First-principles data

compound; space group; system; method; remark; result
ordered Sr0.5Ca0.5RuSi0.25Ge0.75; No. 107; -; PBEsol; -; density of states within about 0.4 eV of the Fermi level 0.455 states/eV per atom
AuIn2SbTe2; No. 119; -; CAM-B3LYP; -; calculated smallest direct gap 2.082 eV
AlReSn; No. 107; -; TASK; doubtful; hole mass (harmonic mean over directions) 0.592 m_e
monochlorosilane (SiH3Cl); No. 36; under an applied pressure of 4 GPa; HSE06+D3; -; lowest optical phonon at the zone centre (negative if imaginary) 72.82 cm⁻¹
PdIrGe2; Pmc21; -; PBEsol; -; formation energy -0.5 eV/atom
C3HfN3Nb5; No. 156; -; LDA; doubtful: it includes the strain energy of another functional's geometry; formation energy -1.1 eV/atom
BiO6SbSr2; No. 148; under an applied pressure of 4 GPa; EV93; -; calculated band gap 2.7 eV
AgInMg2Te4; No. 121; -; PET-MAD-S 1.6+D3(BJ) (machine-learned potential); -; "shear modulus (Hill average) 11.23 GPa; Young's modulus (Hill average) 30.77 GPa; elastic constant C11 47.47 GPa; elastic constant C12 36.49 GPa; elastic constant C13 35.09 GPa; elastic constant C33 46.40 GPa"
BaCoO8Si2Sr2; No. 164; -; r2SCAN; -; largest spin moment on one atom 2.673 μB
ordered Rb2Sr2As0.5P0.5Bi; No. 107; -; TM; -; volume 42 Å³/atom
GaPdV2; No. 123; -; PBEsol; -; formation energy -0.3 eV/atom
ordered CaTiSn0.5Si0.5O5; No. 5; -; HSE06; -; calculated band gap 4.4 eV
BaSe3; Cmcm; -; LDA; -; lowest optical phonon at the zone centre (negative if imaginary) 41.87 cm⁻¹
BaCdSn; P63/mmc; -; WC; without LO-TO splitting; highest zone-center phonon 162 cm-1
BaGeInSi2; No. 44; -; r2SCAN; -; formation energy -0.1 eV/atom
AgAl2Pd; No. 225; -; r2SCAN; doubtful; mean Fermi velocity 13.32 10⁵ m/s
ScGeSe3; Cmc21; -0.5% biaxial strain in the (010) plane; rVV10; without LO-TO splitting; highest zone-center phonon 259 cm-1
ordered LiTlS0.5TeSe0.5; No. 5; -; r2SCAN; -; formation energy -0.6 eV/atom
GeS2Sb2Te2; No. 160; -; r2SCAN+rVV10; -; lowest optical phonon at the zone centre (negative if imaginary) 26.28 cm⁻¹
CaGe2Ir; No. 166; -; PBEsol; -; "elastic constant C13 51.62 GPa; elastic constant C33 83.07 GPa; elastic constant C44 43.18 GPa; Poisson's ratio (Hill average) 0.345; longitudinal speed of sound in a polycrystal 3.914 km/s; transverse speed of sound in a polycrystal 1.904 km/s"
AuCl3Li4; No. 221; -; PBEsol; -; volume 17 Å³/atom
ordered HgSn0.5Ge0.5P2; No. 82; at the lattice parameters of Hg2SnSiP4; HSE06; -; calculated smallest direct gap 0.771 eV
LuAuSTe; R-3m; -; rVV10; -; formation energy -1.0 eV/atom
InNi2Zn; No. 194; -; HSE12; -; density of states within about 0.2 eV of the Fermi level 0.348 states/eV per atom